First-principles data

TiN
functional: rSCAN
density of states within about 0.2 eV of the Fermi level: 0.409 states/eV per atom
mean Fermi velocity: 7.279 10⁵ m/s

Ba₂InSbS₅ in Cmc2₁
functional: WC
hole mass (harmonic mean over directions): 0.700 m_e

Sr₂HfNbO₆ in I4/m
functional: DFT-LDA
density: 7.008 g/cm³
mean distance to the nearest neighbour: 2.126 Å
lattice constant a: 5.629 Å
lattice constant c: 8.116 Å
mean distance from the Nb site to its 6 nearest neighbours: 2.004 Å

Ga4N in Pm-3m, on the lattice of Ni4N
functional: GGA-PBE
remark: without LO-TO splitting
top optical phonon: 743 cm-1

PdSe in P4₂/m, +3% biaxial strain in the (001) plane, other dimensions held
functional: GGA-PBE
calculated band gap: 0.00 eV
observed: unstrained PdSe (P42/m): band gap = 0.2 eV (thermal gap)

Ga₅PAs₄ in I4̄, -1.5% biaxial strain in the (001) plane
functional: GFN1-xTB (tight binding)
energy relative to the unstrained cell: 3.066 meV/atom
mean in-plane stress, positive in tension: -1.410 GPa

CoAl in C2/m
functional: GGA-PBEsol
density of states within about 0.2 eV of the Fermi level: 0.775 states/eV per atom
spin polarisation near the Fermi level: -14.43 %
largest spin moment on one atom: 0.336 μB

Li₂MnF₆ in P3̄m1
functional: GGA-PBEsol
calculated band gap: 2.18 eV

FePdAs₂Se₂ in P2₁
functional: GGA-PBEsol
calculated smallest direct gap: 0.528 eV

HfTiN in Cmmm, +2.4% uniaxial strain along [010], other dimensions held
functional: GGA-PBE
calculated band gap: 0.00 eV

InGaS₂ in P6̄m2
functional: DFT-LDA
calculated band gap: 0.74 eV

SnSi₇ in Cm
functional: AM05
remark: doubtful: the gap is so narrow that the bands may be crossed or inverted
calculated smallest direct gap: 0.329 eV

Ga₅AlN₆ in R3, -0.5% uniaxial strain along [0001]
functional: PBEsol+D3(BJ)
mean electron mass: 0.20 m_e

SnW2MoS8 in P3m1, -3% uniaxial strain along [11-20]
functional: GFN1-xTB (tight binding)
remark: doubtful: it relaxed to a cell whose proportions differ from the given one's by over 8%
volume: 16.7 Å³/atom

SiSn in P3m1
functional: PET-OMat-S (machine-learned potential)
volume: 27.9 Å³/atom

TlBiSe₂ in R3̄m, at 3 GPa
functional: r²SCAN
volume: 28.3 Å³/atom